Computed values

Compound, Case, Theory, Remark, Energy relative to the polar Pca21 phase [meV per formula unit]
monoclinic (P21/c) HfO2 with Ce on 12.5% of the cation sites, "stress-free, one quasi-random Hf28Ce4O64 cell", DFT (PBEsol), not checked against measurements, -32.0
monoclinic (P21/c) ZrO2 with Yb on 6.25% of the cation sites and compensating vacancies on 1.56% of the O sites, "stress-free, one quasi-random Zr30Yb2O63 cell", DFT-LDA, not checked against measurements, -33.0
"m-phase Hf₀.₅Zr₀.₅O₂ (P21/c), Y dopant at 6.25% of cation sites, O vacancies at 1.56% (charge-compensating) and 1.56% (uncompensated) of O sites", "relaxed lattice parameters and positions (zero stress), one Hf₁₅Zr₁₅Y₂O₆₂ SQS, no configurational averaging", DFT-LDA, not checked against measurements, -27.6
monoclinic P21/c HfO₂ with 3.12% cation-site Pb doping and 1.56% of O sites vacant for charge compensation, "relaxed lattice parameters and positions (zero stress), one Hf₃₁PbO₆₃ SQS, no configurational averaging", DFT (PBEsol), not checked against measurements, -45.2
"Hf₀.₅Zr₀.₅O₂:La,Ce (antipolar Pbca, La = 12.5% of cations, Ce = 6.25% of cations, compensating V_O = 3.12% of O sites)", "relaxed lattice parameters and positions (zero stress), one Hf₁₃Zr₁₃La₄Ce₂O₆₂ SQS, no configurational averaging", DFT (PBEsol), not checked against measurements; the polar phase is strongly distorted; the antipolar phase is strongly distorted, 4.5
monoclinic (P21/c) HfO2 with Ta on 3.12% of the cation sites and N on 1.56% of the anion sites, "stress-free, one quasi-random Hf31TaO63N cell", HSE06 on r²SCAN+rVV10 geometries, not checked against measurements, -73.5
Ce-doped antipolar orthorhombic Pbca ZrO₂ with 9.38% of the cation sites occupied by Ce, "relaxed lattice parameters and positions (zero stress), one Zr₂₉Ce₃O₆₄ SQS, no configurational averaging", DFT (PBEsol), not checked against measurements, -5.6
"monoclinic (P21/c) Hf0.5Zr0.5O2 with Al on 6.25% of the cation sites, compensating vacancies on 1.56% of the O sites and uncompensated vacancies on 1.56% of the O sites", "stress-free, one quasi-random Hf15Zr15Al2O62 cell", DFT-LDA, not checked against measurements, -16.8
monoclinic (P21/c) ZrO2 with Sr on 6.25% of the cation sites and compensating vacancies on 3.12% of the O sites, "stress-free, one quasi-random Zr30Sr2O62 cell", DFT (r2SCAN), not checked against measurements, -14.4
"m-phase HfO₂ (P21/c), Y dopant at 6.25% of cation sites, O vacancies at 1.56% (charge-compensating) and 1.56% (uncompensated) of O sites", "relaxed lattice parameters and positions (zero stress), one Hf₃₀Y₂O₆₂ SQS, no configurational averaging", r²SCAN+rVV10, not checked against measurements, -28.0
"monoclinic (P21/c) ZrO2 with Ce on 6.25% of the cation sites, with the dopants filling adjacent cation planes in turn, normal to the polar phase's b axis", "stress-free, Zr30Ce2O64 cell", DFT-LDA, not checked against measurements, -26.1
"Ge-doped m-Hf₀.₅Zr₀.₅O₂ (P21/c), 6.25 cat% Ge", "relaxed lattice parameters and positions (zero stress), one Hf₁₅Zr₁₅Ge₂O₆₄ SQS, no configurational averaging", DFT-LDA, not checked against measurements, -40.2
"P42/nmc tetragonal HfO₂:(La,F), La on 3.12% of cation sites, F on 1.56% of anion sites", "relaxed lattice parameters and positions (zero stress), one Hf₃₁LaO₆₃F SQS, no configurational averaging", HSE06 on r²SCAN+rVV10 geometries, the same calculation in r2SCAN+rVV10 missed its lab check, 67.6
antipolar Pbca-ZrO₂ with 12.5% of the host cations replaced by lutetium and 12.5% by niobium, "relaxed lattice parameters and positions (zero stress), one Zr₂₄Lu₄Nb₄O₆₄ SQS, no configurational averaging", DFT (PBEsol), not checked against measurements, -10.3
"layer-ordered Si-doped m-HfO₂ (P21/c, 12.5% of cations, consecutive cation planes filled in turn normal to the polar phase's a direction)", "Hf₂₈Si₄O₆₄ supercell, zero stress", DFT-LDA, not checked against measurements, -15.1
monoclinic P21/c ZrO₂ with 6.25% cation-site La doping and 1.56% of O sites vacant for charge compensation, "relaxed lattice parameters and positions (zero stress), one Zr₃₀La₂O₆₃ SQS, no configurational averaging", DFT-LDA, not checked against measurements, -13.7
"antipolar orthorhombic (Pbca) Hf0.5Zr0.5O2 with Y on 6.25% of the cation sites, Ce on 3.12% of the cation sites and compensating vacancies on 1.56% of the O sites", "stress-free, one quasi-random Zr15Hf14Y2CeO63 cell", DFT (PBEsol), not checked against measurements, -6.3
antipolar o-ZrO₂ (Pbca) with 12.5% Sb cation substitution compensated by 3.12% vacancies on the O sublattice, "relaxed lattice parameters and positions (zero stress), one Zr₂₈Sb₄O₆₂ SQS, no configurational averaging", HSE06 on r²SCAN+rVV10 geometries, not checked against measurements, 26.0
"monoclinic (P21/c) HfO2 with La on 6.25% of the cation sites, Sc on 6.25% of the cation sites and compensating vacancies on 3.12% of the O sites", "stress-free, one quasi-random Hf28La2Sc2O62 cell", HSE06 on r²SCAN+rVV10 geometries, not checked against measurements, -50.8
"lanthanum and germanium co-doped monoclinic Hf₀.₅Zr₀.₅O₂ (P21/c) on 6.25% and 3.12% of cation sites respectively, with 1.56% of O sites vacant for charge compensation", "relaxed lattice parameters and positions (zero stress), one Zr₁₅Hf₁₄La₂GeO₆₃ SQS, no configurational averaging", DFT (PBEsol), not checked against measurements, -30.6
non-polar orthorhombic Pbcn polymorph of HfO₂ with 3.12 cat.% Si and uncompensated vacancies on 1.56% of O sites, "relaxed lattice parameters and positions (zero stress), one Hf₃₁SiO₆₃ SQS, no configurational averaging", HSE06 on r²SCAN+rVV10 geometries, not checked against measurements, 9.2
"monoclinic (P21/c) HfO2 with Y on 6.25% of the cation sites and compensating vacancies on 1.56% of the O sites, with the dopants filling adjacent cation planes in turn, normal to the polar phase's b axis", "stress-free, Hf30Y2O63 cell", r²SCAN+rVV10, not checked against measurements, -36.4
monoclinic P21/c Hf₀.₅Zr₀.₅O₂ with 6.25% cation-site Fe doping and 1.56% of O sites vacant for charge compensation, "relaxed lattice parameters and positions (zero stress), one Hf₁₅Zr₁₅Fe₂O₆₃ SQS, no configurational averaging", HSE06 on r²SCAN+rVV10 geometries, not checked against measurements, -68.4
Dy-doped tetragonal (P42/nmc) ZrO₂ with Dy on 12.5% of cation sites and compensating vacancies on 3.12% of O sites, "relaxed lattice parameters and positions (zero stress), one Zr₂₈Dy₄O₆₂ SQS, no configurational averaging", DFT (r2SCAN), the same calculation in r2SCAN+rVV10 missed its lab check; a more distorted form of the stress-free polar phase is lower, -43.6